First-principles data

Formula & Case & Functional & Remark & Result \\
\hline
bare ruthenium(0001) & reaction [C2F3O2]* + Ru(tmm)(CO)3 → [C2F3O2]Ru(tmm)(CO)2* + CO (Ru(tmm)(CO)3 = tricarbonyl(trimethylenemethane)ruthenium) at a full inhibitor layer of CF3COOH (bound by CF3COOH → C2O2F3* + ½ H2; 6.3 per nm²), 1.57 nm² surface unit cell, gas-phase pressure of 10 Pa & transition-state theory on rev-vdW-DF2//r²SCAN+rVV10 & not checked against measurements; a higher saddle may lie on the way; a spectator ligand has slipped on or left its metal; with estimated vibrations & log10 of the net rate per site in s⁻¹ at 150 °C, ignoring competing reactions -37.4; log10 of the net rate per site in s⁻¹ at 250 °C, ignoring competing reactions -30.5; log10 of the net rate per site in s⁻¹ at 350 °C, ignoring competing reactions -25.8 \\
amorphous Si3N4 with 4.3 NH2 and 4.3 NH per nm² & reaction C6H4N3* + H* → benzotriazole at a full inhibitor layer of benzotriazole (bound by benzotriazole + NH2* → C6H4N3* + NH3; 3.4 per nm²), 1.16 nm² cell & transition-state theory on rev-vdW-DF2//r²SCAN+rVV10 & r2SCAN+rVV10 missed its lab check on layers' densities and losses; its edge-sharing tetrahedra may be unusually reactive; one patch of a glass that a learned potential made; the loss may only thin the layer; the products lie above the transition state; the saddle may be that of another motion; the slab has a lower form & log10 of the net rate per site in s⁻¹ at 150 °C, ignoring competing reactions -24.3; log10 of the net rate per site in s⁻¹ at 250 °C, ignoring competing reactions -16.5; log10 of the net rate per site in s⁻¹ at 350 °C, ignoring competing reactions -11.4; log10 of the net rate per site in s⁻¹ at 450 °C, ignoring competing reactions -7.8 \\
amorphous SiO2 with 4.1 OH per nm² & reaction O-H* + Ru(EtCp)(dmpd) → O-Ru(EtCp)* + Hdmpd (Ru(EtCp)(dmpd) = (2,4-dimethylpentadienyl)(ethylcyclopentadienyl)ruthenium) at a full inhibitor layer of butylphosphonic acid (bound by BuPO3H2 + OH* → PC4H10O3* + H2O; 3.4 per nm²), 1.45 nm² cell, gas at 10 Pa & transition-state theory on HSE06-D3(BJ)//r²SCAN+rVV10 & not checked against measurements; from a constrained structure, not a true saddle; one patch of a glass that a learned potential made; the final products' energy is unknown; the slab has a lower form; with estimated vibrations & log10 of the net rate per site in s⁻¹ at 150 °C, ignoring competing reactions -38.6; log10 of the net rate per site in s⁻¹ at 250 °C, ignoring competing reactions -31.6; log10 of the net rate per site in s⁻¹ at 350 °C, ignoring competing reactions -26.7 \\
bare tungsten(110) & reaction [C8H18O3P]* + Mo(CO)6 → [C8H18O3P]Mo(CO)5* + CO at a full inhibitor layer of octylphosphonic acid (bound by OctPO3H2 → PC8H18O3* + ½ H2; 5.4 per nm²), less one molecule per cell,, 1.48 nm² surface unit cell, gas-phase pressure of 10 Pa & transition-state theory on rev-vdW-DF2//r²SCAN+rVV10 & not checked against measurements; from a constrained structure, not a true saddle; the final products' energy is unknown; the reference layer relaxed to a lower form; with estimated vibrations & log10 of the net rate per site in s⁻¹ at 150 °C, ignoring competing reactions -60.6; log10 of the net rate per site in s⁻¹ at 250 °C, ignoring competing reactions -49.5; log10 of the net rate per site in s⁻¹ at 350 °C, ignoring competing reactions -42.0 \\
bare molybdenum(110) & reaction Mo(CO)6 → Mo(CO)5* + CO* at a full inhibitor layer of CF3COOH (bound by CF3COOH → C2OF3* + O* + ½ H2; 3.9 per nm²), 1.54 nm² surface unit cell, gas-phase pressure of 10 Pa & transition-state theory on r²SCAN+rVV10 & not checked against measurements; from a constrained structure, not a true saddle; the product can fall back, so it assumes a further step that takes 1 s; with estimated vibrations & log10 of the net rate per site in s⁻¹ at 150 °C, ignoring competing reactions -14.5; log10 of the net rate per site in s⁻¹ at 250 °C, ignoring competing reactions -14.7; log10 of the net rate per site in s⁻¹ at 350 °C, ignoring competing reactions -14.7 \\
amorphous Al2O3 with 7.2 OH per nm² & reaction HBpin → B(pin)* + H* (HBpin = pinacolborane), 1.11 nm² cell, gas at 10 Pa & transition-state theory on rev-vdW-DF2//r²SCAN+rVV10 & this method missed its lab check on sticking probabilities; includes a surface proton's move; one patch of a glass that a learned potential made; the product can fall back, so it assumes a further step that takes 1 s; the product is barely a minimum; the slab has a lower form; with estimated vibrations & log10 of the net rate per site in s⁻¹ at 150 °C, ignoring competing reactions -10.3; log10 of the net rate per site in s⁻¹ at 250 °C, ignoring competing reactions -11.2; log10 of the net rate per site in s⁻¹ at 350 °C, ignoring competing reactions -11.8; log10 of the net rate per site in s⁻¹ at 450 °C, ignoring competing reactions -12.2 \\
dimerized (100) face of Si0.5Ge0.5 (2×1 reconstruction, every dimer atom singly H-terminated) & reaction Si2H6 → SiH2(SiH3)* + H* (opening one of the surface's Si-Ge bonds), 1.22 nm² surface unit cell, gas-phase pressure of 10 Pa & transition-state theory on r²SCAN+rVV10 & this method missed its lab check on sticking probabilities; one random arrangement of the alloy; with estimated vibrations & log10 of the net rate per site in s⁻¹ at 150 °C, ignoring competing reactions -19.3; log10 of the net rate per site in s⁻¹ at 250 °C, ignoring competing reactions -15.3; log10 of the net rate per site in s⁻¹ at 350 °C, ignoring competing reactions -12.6; log10 of the net rate per site in s⁻¹ at 450 °C, ignoring competing reactions -10.6 \\
hydroxylated monoclinic ZrO2(-111), with 4.5 bridging OH per nm² & reaction C6H11O* + H2O → C6H12O + OH* at a full inhibitor layer of 3-hexyne (bound by hexyne + H* → C6H11*; 3.0 per nm²), 1.33 nm² cell, gas at 10 Pa & transition-state theory on r²SCAN+rVV10 & this method missed its lab check on layers' densities and losses; the top comes before the co-reactant splits & log10 of the net rate per site in s⁻¹ at 150 °C, ignoring competing reactions -5.3; log10 of the net rate per site in s⁻¹ at 250 °C, ignoring competing reactions -2.9; log10 of the net rate per site in s⁻¹ at 350 °C, ignoring competing reactions -2.3; log10 of the net rate per site in s⁻¹ at 450 °C, ignoring competing reactions -1.9 \\
amorphous HfO2 with 6.7 OH per nm² & reaction OH* + SiMe3(NHSiMe3) → hmds* + H2O (SiMe3(NHSiMe3) = hexamethyldisilazane), 1.19 nm² cell, gas at 10 Pa & transition-state theory on HSE06-D3(BJ)//r²SCAN+rVV10 & r2SCAN+rVV10 missed its lab check on sticking probabilities; one patch of a glass that a learned potential made; with estimated vibrations & log10 of the net rate per site in s⁻¹ at 150 °C, ignoring competing reactions -7.7; log10 of the net rate per site in s⁻¹ at 250 °C, ignoring competing reactions -6.3; log10 of the net rate per site in s⁻¹ at 350 °C, ignoring competing reactions -5.5; log10 of the net rate per site in s⁻¹ at 450 °C, ignoring competing reactions -5.0 \\
clean TiN (100) facet & reaction Ru(dmbd)(CO)3 → Ru(CO)3* + dmbd* (Ru(dmbd)(CO)3 = tricarbonyl(2,3-dimethylbutadiene)ruthenium) at a full inhibitor layer of aniline (bound by aniline → C6H6N* + ½ H2; 4.5 per nm²), 1.78 nm² surface unit cell, gas-phase pressure of 10 Pa & transition-state theory on rev-vdW-DF2//r²SCAN+rVV10 & not checked against measurements; from a constrained structure, not a true saddle; its electronic state is in doubt; the final products' energy is unknown; the inhibitors move aside, over an unknown barrier; with estimated vibrations & log10 of the net rate per site in s⁻¹ at 150 °C, ignoring competing reactions -73.3; log10 of the net rate per site in s⁻¹ at 250 °C, ignoring competing reactions -59.9; log10 of the net rate per site in s⁻¹ at 350 °C, ignoring competing reactions -50.8 \\
amorphous Si2N2O (1.7 NH2/nm², 3.4 OH/nm², 3.4 NH/nm²) & reaction O-[C3H9Si]* + HfCl4 → O-HfCl3* + [C3H9Si]Cl at a full inhibitor layer of (dimethylamino)trimethylsilane (bound by SiMe3(NMe2) + H* → SiC3H9* + C2H7N; 2.5 per nm²), less one molecule per cell,, 1.18 nm² surface unit cell, gas-phase pressure of 10 Pa & transition-state theory on optB88-vdW//r²SCAN+rVV10 & not checked against measurements; its edge-sharing tetrahedra may be unusually reactive; one patch of a glass that a learned potential made; the slab has a lower form; with estimated vibrations & log10 of the net rate per site in s⁻¹ at 150 °C, ignoring competing reactions -8.5; log10 of the net rate per site in s⁻¹ at 250 °C, ignoring competing reactions -7.2; log10 of the net rate per site in s⁻¹ at 350 °C, ignoring competing reactions -6.2 \\
bare cobalt(0001) & reaction MoO2Cl2 → MoO2Cl* + Cl* at a full inhibitor layer of acetic acid (bound by AcOH → C2H3O2* + ½ H2; 6.8 per nm²), less one molecule per cell,, 1.47 nm² surface unit cell, gas-phase pressure of 10 Pa & transition-state theory on rev-vdW-DF2//r²SCAN+rVV10 & not checked against measurements; the inhibitors move aside, over an unknown barrier; the product can fall back, so it assumes a further step that takes 1 s; with estimated vibrations & log10 of the net rate per site in s⁻¹ at 250 °C, ignoring competing reactions -1.4; log10 of the net rate per site in s⁻¹ at 400 °C, ignoring competing reactions -4.1; log10 of the net rate per site in s⁻¹ at 550 °C, ignoring competing reactions -5.8 \\
Si(100)-(2×1):Cl with one Cl per dimer atom & reaction Cl* + AsH3 → AsH2* + HCl, 1.18 nm² surface unit cell, gas-phase pressure of 10 Pa & transition-state theory on optB88-vdW//r²SCAN+rVV10 & r2SCAN+rVV10 missed its lab check on sticking probabilities & log10 of the net rate per site in s⁻¹ at 150 °C, ignoring competing reactions -11.2; log10 of the net rate per site in s⁻¹ at 250 °C, ignoring competing reactions -8.9; log10 of the net rate per site in s⁻¹ at 350 °C, ignoring competing reactions -7.3; log10 of the net rate per site in s⁻¹ at 450 °C, ignoring competing reactions -6.1 \\
amorphous Ta2O5 surface with an OH density of 4.7 nm⁻² & reaction O-[C5H13O2Si]* + Hf(NMe2)4 → O-Hf(NMe2)3* + [C5H13O2Si]NMe2 (Hf(NMe2)4 = tetrakis(dimethylamido)hafnium) at a full inhibitor layer of trimethoxy(propyl)silane (bound by Si(nPr)(OMe)3 + H* → SiC5H13O2* + CH4O; 1.6 per nm²), 1.27 nm² surface unit cell, gas-phase pressure of 10 Pa & transition-state theory on ωB97M-V//r²SCAN+rVV10 & not checked against measurements; an unconfirmed saddle; one patch of a glass that a learned potential made; other bonds change too; the separated products may be too high; the slab has a lower form; with estimated vibrations & log10 of the net rate per site in s⁻¹ at 150 °C, ignoring competing reactions -16.4; log10 of the net rate per site in s⁻¹ at 250 °C, ignoring competing reactions -14.6; log10 of the net rate per site in s⁻¹ at 350 °C, ignoring competing reactions -13.3 \\
bare Cu(111) & reaction C4H9S* → C4H9* + S* at a full inhibitor layer of butanethiol (bound by BuSH → C4H9S* + ½ H2; 6.1 per nm²), 1.48 nm² cell & transition-state theory on rev-vdW-DF2//r²SCAN+rVV10 & r2SCAN+rVV10 missed its lab check on layers' densities and losses; the product can fall back, so it assumes a further step that takes 1 s; the products may lie far above their lowest places & log10 of the net rate per site in s⁻¹ at 150 °C, ignoring competing reactions -15.4; log10 of the net rate per site in s⁻¹ at 250 °C, ignoring competing reactions -12.4; log10 of the net rate per site in s⁻¹ at 350 °C, ignoring competing reactions -10.4; log10 of the net rate per site in s⁻¹ at 450 °C, ignoring competing reactions -9.0 \\
Cu2O(100) with a bridging OH density of 5.6 nm⁻², as a model of the native oxide on Cu & reaction O-H* + hexyne → O-(hexyne·H)* (hexyne = 3-hexyne), 1.43 nm² surface unit cell, gas-phase pressure of 10 Pa & transition-state theory on optB88-vdW//r²SCAN+rVV10 & r2SCAN+rVV10 missed its lab check on sticking probabilities; a lower path may exist & log10 of the net rate per site in s⁻¹ at 150 °C, ignoring competing reactions -8.7; log10 of the net rate per site in s⁻¹ at 250 °C, ignoring competing reactions -7.4; log10 of the net rate per site in s⁻¹ at 350 °C, ignoring competing reactions -6.4; log10 of the net rate per site in s⁻¹ at 450 °C, ignoring competing reactions -5.9 \\
disordered RuO2 layer on Ru(0001), with 3.8 OH per nm² (a model of ruthenium's native oxide) & reaction HfCl4 → HfCl3* + Cl*, 1.57 nm² cell, gas at 10 Pa & transition-state theory on r²SCAN+rVV10 & this method missed its lab check on sticking probabilities; a structure isn't fully relaxed; from a constrained structure, not a true saddle; includes a change of the surface's moments; one patch of a glass that a learned potential made; the product can fall back, so it assumes a further step that takes 1 s; with estimated vibrations & log10 of the net rate per site in s⁻¹ at 150 °C, ignoring competing reactions 2.5; log10 of the net rate per site in s⁻¹ at 250 °C, ignoring competing reactions 1.8; log10 of the net rate per site in s⁻¹ at 350 °C, ignoring competing reactions 1.3; log10 of the net rate per site in s⁻¹ at 450 °C, ignoring competing reactions 0.9 \\